Simulation summary

With r²SCAN, we obtain for the point defect Ga_In^{×} (site 1 of 4) in ordered In0.8Ga0.2As [Cm] (30-atom host supercell) an average displacement of first-nearest-neighbor atoms away from the defect site of -0.139 Å and a largest atomic shift in the host crystal of 0.157 Å.
Calculations on a neutral Rh-on-Al antisite (site 1 of 3) in Rh6CuAl5 [C2/m] (36-atom cell) with r²SCAN yield an average displacement of first-nearest-neighbor atoms away from the defect site of 0.044 Å and a largest atomic shift in the host crystal of 0.051 Å.